Calculated properties

formula; case; method; remark; result
bare W(110) substrate; ordered monolayer of the phosphonic acid C2H7O3P (R-PO(OH)2 → RPO3H* + ½ H2, R = ethyl), 1-molecule cell, 3.54 molecules/nm²; rev-vdW-DF2; not checked against measurements; "reaction energy per molecule (from the uncoated surface and the gas, negative if favourable) -2.81 eV; reaction energy per area (from the uncoated surface and the gas, negative if favourable) -10.0 eV/nm²; work function of the uncoated surface 5.06 eV"
bare Cu(111); ordered monolayer of the phosphonic acid C2H7O3P (R-PO(OH)2 → RPO3H* + ½ H2, R = ethyl), 3.64 molecules per nm², 1 per cell; rev-vdW-DF2; not checked against measurements; "reaction energy per molecule (from the uncoated surface and the gas, negative if favourable) -1.41 eV; reaction energy per area (from the uncoated surface and the gas, negative if favourable) -5.1 eV/nm²; work function of the uncoated surface 5.07 eV"
bare Mo(110); ordered monolayer of the phosphonic acid C6H7O3P (R-PO(OH)2 → RPO3* + H2, R = phenyl), 4.09 molecules per nm², 2 per cell; optB88-vdW on rev-vdW-DF2 geometries; not checked against measurements; reaction energy per molecule (from the uncoated surface and the gas, negative if favourable) -3.86 eV
alpha-phase Al2O3 with a clean exposed (0001) plane; ordered monolayer of the phosphonic acid C18H39O3P (R-PO(OH)2 → RPO3H* + H*, R = octadecyl, H* on a surface anion), 2-molecule cell, 3.41 molecules/nm²; rev-vdW-DF2; "not checked against measurements; protons moved, so the layer isn't quite the equation's product; includes a rearrangement of the surface"; "reaction energy per molecule (from the uncoated surface and the gas, negative if favourable) -4.96 eV; reaction energy per area (from the uncoated surface and the gas, negative if favourable) -16.9 eV/nm²"
bare Au(111) substrate; ordered monolayer of the carboxylic acid C19H38O2 (R-COOH → RCOO* + ½ H2, R = octadecyl), 2-molecule cell, 5.49 molecules/nm²; BEEF-vdW on rev-vdW-DF2 geometries; "not checked against measurements; without the herringbone reconstruction"; "reaction energy per molecule (from the uncoated surface and the gas, negative if favourable) -0.24 eV; work function of the uncoated surface 5.37 eV"
TiO2 (anatase, (101) surface, no adsorbates); ordered monolayer of the phosphonic acid C12H27O3P (R-PO(OH)2 → RPO3H* + H*, R = dodecyl, H* on a surface anion), 2-molecule cell, 3.45 molecules/nm²; r2SCAN+rVV10 on rev-vdW-DF2 geometries; not checked against measurements; reaction energy per molecule (from the uncoated surface and the gas, negative if favourable) -3.28 eV
bare monoclinic HfO2(001); ordered monolayer of the thiol C4H10S (R-SH → RS* + H*, R = butyl, H* on a surface anion), 3.79 molecules per nm², 1 per cell; rev-vdW-DF2; not checked against measurements; "reaction energy per molecule (from the uncoated surface and the gas, negative if favourable) -1.76 eV; reaction energy per area (from the uncoated surface and the gas, negative if favourable) -6.7 eV/nm²"
bare Co(0001) substrate; ordered monolayer of the thiol C8H18S (R-SH → RS* + ½ H2, R = octyl), 1-molecule cell, 3.81 molecules/nm²; r2SCAN+rVV10 on rev-vdW-DF2 geometries; not checked against measurements; "reaction energy per molecule (from the uncoated surface and the gas, negative if favourable) -2.31 eV; work function of the uncoated surface 5.11 eV"